First-principles data

GGA-PBE run on TaSi7C8 [R3m, #160], uniaxial ε_[0001] = +2.4%, ε⊥ = 0 (remark: doubtful: the average over energy may be far from the value at the Fermi level itself, and can even change the other way) finished: average DOS within approximately ±0.4 eV of the Fermi level = 0.150 states/eV per atom